Computed values

| Crystal | Symmetry | Method | Calculated bandgap [eV] |
|---|---|---|---|
| Cs6BaBr8 | R-3 | r²SCAN+rVV10 | 4.7 |
| magnesium indium oxide | No. 74 | DD-RSH-CAM with spin-orbit coupling | 4.2 |